First-principles data

AuNiBi (F4̄3m), Zn_{Ni} center, 1 of 8 replaced by BLYP (remark: doubtful) -> density of states N(E) averaged over approximately EF ± 0.4 eV 0.505 states/eV per atom
Au₇Zn (Fm3̄m), In_{Zn} center, 1 of 4 replaced by HSE06 -> density of states N(E) averaged over approximately EF ± 0.4 eV 0.258 states/eV per atom
SnSi₆CGe₆ (Cm) by HSE06 -> density of states N(E) averaged over approximately EF ± 0.4 eV 0.051 states/eV per atom
Y3Pt4Ge4 (C2/m), neutral Ge vacancy (3-fold site), 33-atom cell by PBEsol -> density of states N(E) averaged over approximately EF ± 0.4 eV 0.407 states/eV per atom